We ran HSE06@PBE on AlGa2As3 [I-4m2] and found that its theoretical band gap is 1.32 eV.
We ran HSE on GeHf2O6 [C222] and found that its theoretical band gap is 5.96 eV.
When Cd2STe [P4/mmm] is calculated with WC, the theoretical band gap is 0.00 eV.
We ran HSE03 on AlGaSb2 [P-4m2] and found that its theoretical band gap is 1.01 eV.